Simulation summary

Task: estimate the DFT (PBEsol) result for Nb-site Zr in cubic NbMoCo4 [F-43m] (1 of 4 replaced).
Answer: density of states N(E) averaged over approximately EF ± 0.4 eV 1.643 states/eV per atom, spin polarization near EF -0.47 %, net spin magnetization integrated over the cell 0.402 μB and maximum spin magnetic moment on a single atom 0.027 μB

Task: estimate the r2SCAN+rVV10 result for Nb-site W (site 5 of 8) in monoclinic Nb2CN [Pm] (1 of 16 replaced) (remark: doubtful: the cells may differ in a second way, such as a distortion that only some of them made, so their differences needn't come from the stated change).
Answer: density of states N(E) averaged over approximately EF ± 0.4 eV 0.339 states/eV per atom

Task: estimate the DFT (PBEsol) result for a neutral He interstitial in LuThAl6 [P-6m2] (24-atom cell).
Answer: density of states N(E) averaged over approximately EF ± 0.4 eV 0.404 states/eV per atom

Q: What does r2SCAN meta-GGA give for a neutral As-on-Al antisite in NaCl-type AlAs (54-atom simulation cell) (remark: doubtful)?
A: The density of states N(E) averaged over approximately EF ± 0.4 eV is 0.292 states/eV per atom.

Task: estimate the r2SCAN meta-GGA result for trigonal VMoN2 [P3m1].
Answer: density of states N(E) averaged over approximately EF ± 0.4 eV 0.377 states/eV per atom

Q: What does r2SCAN+rVV10 give for orthorhombic W2MoReS8 [Pmm2]?
A: The density of states N(E) averaged over approximately EF ± 0.4 eV is 0.235 states/eV per atom.

Q: What does WC give for Ni-site Pd (next to 8 Ni and 4 Pt) in tetragonal FePt2Ni5 [P4/mmm] (10% Pd-doped)?
A: The density of states N(E) averaged over approximately EF ± 0.4 eV is 1.224 states/eV per atom, the spin polarization near EF is -36.52 %, the net spin magnetization integrated over the cell is 12.94 μB and the maximum spin magnetic moment on a single atom is 2.915 μB.

Q: What does DFT (PBE) give for Pt-site Zn (next to 8 Al, 2 Cu, 1 Ni and 3 Pt) in monoclinic Pt2NiCuAl4 [C2] (1 of 8 replaced)?
A: The density of states N(E) averaged over approximately EF ± 0.4 eV is 0.291 states/eV per atom.

Task: estimate the GFN1-xTB (tight binding) result for a neutral W vacancy in NbWS2Se2 [P-6m2] (24-atom cell).
Answer: density of states N(E) averaged over approximately EF ± 0.4 eV 0.837 states/eV per atom

Task: estimate the DFT (PBE) result for Ag-site In (next to 2 Ag, 2 Cu, 4 Ni and 4 Sn) in monoclinic AgCuNiSn [Pm] (25% In-doped).
Answer: density of states N(E) averaged over approximately EF ± 0.4 eV 0.412 states/eV per atom

Task: estimate the DFT (PBE) result for Nb-site Ta in cubic ScNbIr6B [F-43m] (1 of 4 replaced).
Answer: density of states N(E) averaged over approximately EF ± 0.4 eV 0.411 states/eV per atom

Task: estimate the r2SCAN meta-GGA result for the (11-20) surface of SiC [P63/mmc] (8.6 Å film) (remark: doubtful).
Answer: density of states N(E) averaged over approximately EF ± 0.4 eV 0.116 states/eV per atom